Simulation summary

r2SCAN with HSE06's shift run on amorphous Si27Ag14S59 (remark: a learned potential made the glass; this method failed a lab check: Tauc gap, between like materials) finished: theoretical Tauc gap = 2.78 eV
r2SCAN with HSE06's shift run on a-Ge–Se–S (40 at.% Ge, 32 at.% Se and 28 at.% S) (remark: a learned potential made the glass; this method failed a lab check: Tauc gap, between like materials) finished: theoretical Tauc gap = 1.49 eV
r2SCAN with HSE06's shift run on amorphous zirconium titanium niobium oxide (Ti/(Zr+Ti+Nb) = 0.3, Nb/(Zr+Ti+Nb) = 0.16) (remark: a learned potential made the glass) finished: theoretical Tauc gap = 4.26 eV, refractive index at a wavelength of 633 nm = 2.259
r2SCAN with HSE06's shift run on a-As–Sb–Te (40 at.% As, 25 at.% Sb and 35 at.% Te) (remark: a learned potential made the glass; this method failed a lab check: Tauc gap, between like materials) finished: theoretical Tauc gap = 0.539 eV
r2SCAN with HSE06's shift run on amorphous tantalum tellurium oxide (Te/(Ta+Te) = 0.5) (remark: a learned potential made the glass) finished: theoretical Tauc gap = 3.95 eV, refractive index at a wavelength of 633 nm = 2.160
r2SCAN with HSE06's shift run on amorphous Si63Al37 oxynitride with 58% N (remark: a learned potential made the glass) finished: theoretical Tauc gap = 5.10 eV, refractive index at a wavelength of 633 nm = 1.868
r2SCAN with HSE06's shift run on amorphous titanium bismuth lanthanum oxide (Bi/(Ti+Bi+La) = 0.19, La/(Ti+Bi+La) = 0.11) (remark: a learned potential made the glass) finished: theoretical Tauc gap = 3.83 eV, refractive index at a wavelength of 633 nm = 2.391
r2SCAN with HSE06's shift run on a-Ge–Si–Se (5 at.% Ge, 33 at.% Si and 62 at.% Se) (remark: a learned potential made the glass; this method failed a lab check: Tauc gap, between like materials) finished: theoretical Tauc gap = 2.28 eV
r2SCAN with HSE06's shift run on a-Ge–Si–Te–Se (46 at.% Ge, 15 at.% Si, 5 at.% Te and 34 at.% Se) (remark: a learned potential made the glass; this method failed a lab check: Tauc gap, between like materials) finished: theoretical Tauc gap = 0.747 eV
r2SCAN with HSE06's shift run on amorphous tantalum niobium bismuth oxide (Nb/(Ta+Nb+Bi) = 0.3, Bi/(Ta+Nb+Bi) = 0.14) (remark: a learned potential made the glass) finished: theoretical Tauc gap = 4.22 eV, refractive index at a wavelength of 633 nm = 2.149
r2SCAN with HSE06's shift run on a-BSiON (20.8 at.% B, 20.8 at.% Si, 29.2 at.% O and 29.2 at.% N) (remark: a learned potential made the glass) finished: theoretical Tauc gap = 4.97 eV, refractive index at a wavelength of 633 nm = 1.707
r2SCAN with HSE06's shift run on amorphous Ta35Ti26Zr22La17 oxide (remark: a learned potential made the glass) finished: theoretical Tauc gap = 4.46 eV, refractive index at a wavelength of 633 nm = 2.175
r2SCAN with HSE06's shift run on amorphous Hf71La29 oxynitride with 13% N (remark: a learned potential made the glass) finished: theoretical Tauc gap = 4.10 eV, refractive index at a wavelength of 633 nm = 2.169
r2SCAN with HSE06's shift run on amorphous zinc germanium tungsten oxide (Ge/(Zn+Ge+W) = 0.29, W/(Zn+Ge+W) = 0.2) (remark: a learned potential made the glass) finished: theoretical Tauc gap = 4.19 eV, refractive index at a wavelength of 633 nm = 1.903
r2SCAN with HSE06's shift run on amorphous Si80B20 oxynitride with 50% N (remark: a learned potential made the glass) finished: theoretical Tauc gap = 4.80 eV, refractive index at a wavelength of 633 nm = 1.743
r2SCAN with HSE06's shift run on amorphous yttrium silicon boron aluminum oxide (Si/(Y+Si+B+Al) = 0.3, B/(Y+Si+B+Al) = 0.27, Al/(Y+Si+B+Al) = 0.08) (remark: a learned potential made the glass) finished: theoretical Tauc gap = 6.50 eV, refractive index at a wavelength of 633 nm = 1.729
r2SCAN with HSE06's shift run on amorphous zinc germanium tungsten gallium oxide (Ge/(Zn+Ge+W+Ga) = 0.3, W/(Zn+Ge+W+Ga) = 0.2, Ga/(Zn+Ge+W+Ga) = 0.12) (remark: a learned potential made the glass) finished: theoretical Tauc gap = 4.15 eV, refractive index at a wavelength of 633 nm = 1.884
r2SCAN with HSE06's shift run on amorphous Ga26Ge20Se54 (remark: a learned potential made the glass; this method failed a lab check: Tauc gap, between like materials) finished: theoretical Tauc gap = 1.42 eV
r2SCAN with HSE06's shift run on amorphous hafnium niobium tantalum oxide (Nb/(Hf+Nb+Ta) = 0.23, Ta/(Hf+Nb+Ta) = 0.18) (remark: a learned potential made the glass) finished: theoretical Tauc gap = 4.42 eV
r2SCAN with HSE06's shift run on amorphous zirconium titanium bismuth oxide (Ti/(Zr+Ti+Bi) = 0.33, Bi/(Zr+Ti+Bi) = 0.11) (remark: a learned potential made the glass) finished: theoretical Tauc gap = 4.16 eV, refractive index at a wavelength of 633 nm = 2.283
r2SCAN with HSE06's shift run on amorphous Sb20Ge17S47Te16 (remark: a learned potential made the glass; this method failed a lab check: Tauc gap, between like materials) finished: theoretical Tauc gap = 1.41 eV
r2SCAN with HSE06's shift run on amorphous silicon boron phosphorus oxide (B/(Si+B+P) = 0.18, P/(Si+B+P) = 0.17) (remark: a learned potential made the glass) finished: theoretical Tauc gap = 7.83 eV, refractive index at a wavelength of 633 nm = 1.469
r2SCAN with HSE06's shift run on amorphous boron silicon calcium oxide (Si/(B+Si+Ca) = 0.32, Ca/(B+Si+Ca) = 0.31) (remark: a learned potential made the glass) finished: theoretical Tauc gap = 6.73 eV, refractive index at a wavelength of 633 nm = 1.594
r2SCAN with HSE06's shift run on amorphous Ti43Ge30Al27 oxide (remark: a learned potential made the glass) finished: theoretical Tauc gap = 4.34 eV, refractive index at a wavelength of 633 nm = 1.960
r2SCAN with HSE06's shift run on a-Ge–As–Te–Se (37 at.% Ge, 6 at.% As, 20 at.% Te and 37 at.% Se) (remark: a learned potential made the glass; this method failed a lab check: Tauc gap, between like materials) finished: theoretical Tauc gap = 0.874 eV
r2SCAN with HSE06's shift run on a-SiCaON (32.4 at.% Si, 5.3 at.% Ca, 46.7 at.% O and 15.6 at.% N) (remark: a learned potential made the glass) finished: theoretical Tauc gap = 5.50 eV, refractive index at a wavelength of 633 nm = 1.635
r2SCAN with HSE06's shift run on a-BSiON (19.7 at.% B, 19.7 at.% Si, 43.6 at.% O and 17 at.% N) (remark: a learned potential made the glass) finished: theoretical Tauc gap = 5.37 eV, refractive index at a wavelength of 633 nm = 1.585
r2SCAN with HSE06's shift run on a-Ge–Sb–Te–Se (24 at.% Ge, 20 at.% Sb, 30 at.% Te and 26 at.% Se) (remark: a learned potential made the glass; this method failed a lab check: Tauc gap, between like materials) finished: theoretical Tauc gap = 0.870 eV
r2SCAN with HSE06's shift run on amorphous Si oxynitride with 17% N (remark: a learned potential made the glass) finished: theoretical Tauc gap = 6.05 eV, refractive index at a wavelength of 633 nm = 1.552
r2SCAN with HSE06's shift run on a-Sb–Se–S (40 at.% Sb, 23 at.% Se and 37 at.% S) (remark: a learned potential made the glass; this method failed a lab check: Tauc gap, between like materials) finished: theoretical Tauc gap = 1.64 eV
r2SCAN with HSE06's shift run on a-Ag–Ge–S (15 at.% Ag, 19 at.% Ge and 66 at.% S) (remark: a learned potential made the glass; this method failed a lab check: Tauc gap, between like materials) finished: theoretical Tauc gap = 1.93 eV
r2SCAN with HSE06's shift run on amorphous aluminum boron zirconium oxide (B/(Al+B+Zr) = 0.34, Zr/(Al+B+Zr) = 0.07) (remark: a learned potential made the glass) finished: theoretical Tauc gap = 5.59 eV, refractive index at a wavelength of 633 nm = 1.677